Calculated properties

1. Hg1 K2 Te2 in #72: DFT-HSE06 unit cell dimension a 7.402 Å, b lattice parameter 14.26 Å, unit cell dimension c 7.455 Å
2. ordered Mo₀.₂₅W₀.₇₅ in #225: DFT-r2SCAN density of electronic states g(E) within roughly 0.4 eV on either side of the Fermi level 0.457 states/eV per atom, G_VRH 152.2 GPa, Hill Young's modulus EH 392.1 GPa, ΔE_mix vs. Im3̄m Mo and Im3̄m W -4.079 meV/atom, polycrystalline Poisson's ratio ν (Hill average) 0.288, speed of sound (longitudinal, polycrystalline) 5.490 km/s
3. Ge1 In1 O3 in #162: DFT-r2SCAN unit cell dimension a 5.327 Å, unit cell dimension c 5.961 Å
4. Cr1 F6 La1 in #225: DFT-HSE06 (remark: doubtful) average electron effective mass 1.47 m_e
5. Mo1 V1 in #227: PET-OMAD-S (machine-learned potential) ΔHf -0.12 eV/atom
6. ScRu2Ga2 in P4/mbm, Cd substituting for Ga, 1 in 12: DFT-PBEsol substitution energy 1.54 eV
7. Ca1 Fe1 Ni1 Si2 in #119: DFT-r2SCAN density of electronic states g(E) within roughly 0.4 eV on either side of the Fermi level 0.488 states/eV per atom
8. Ca1 In1 N1 Sr2 in #123, La dopant on a Sr site, 1/16 substitution: vdW-DF2 density of electronic states g(E) within roughly 0.4 eV on either side of the Fermi level 0.851 states/eV per atom